First-principles data

| Crystal | Symmetry | Case | Theory | Remark | Highest optical phonon frequency at Γ [cm^-1] |
|---|---|---|---|---|---|
| Al4AsNP2 | P-4m2 | - | PBEsol | without LO-TO splitting | 503 |
| PdPtZnZr | I-4m2 | - | PBEsol | without LO-TO splitting | 220 |
| CuNiO2 | C2/m | - | r2SCAN | doubtful; without LO-TO splitting | 546 |
| Au2RhSc | I4/mmm | - | PBEsol | without LO-TO splitting | 236 |
| BGa3In2P6 | Pmm2 | - | r2SCAN | without LO-TO splitting | 617 |
| Zn6InSn | P-6m2 | - | PBEsol | without LO-TO splitting | 175 |
| CoNiPt2 | P2/m | - | SevenNet-l3i5 (machine-learned potential) | without LO-TO splitting | 269 |
| IrTi3Zr2 | R-3m | - | HSE06 | without LO-TO splitting | 336 |
| 2H-CuO2Y | - | +1.6% uniaxial strain along [0001] | PBEsol | without LO-TO splitting | 709 |
| Cd2HgS2Te | P3m1 | - | PET-OMat-S (machine-learned potential) | without LO-TO splitting | 272 |
| AlN5Sc2Y2 | R3m | +1% uniaxial strain along [1-100] | PBEsol | without LO-TO splitting | 636 |
| AlNi2 | Cmc21 | - | HSE06 | without LO-TO splitting | 353 |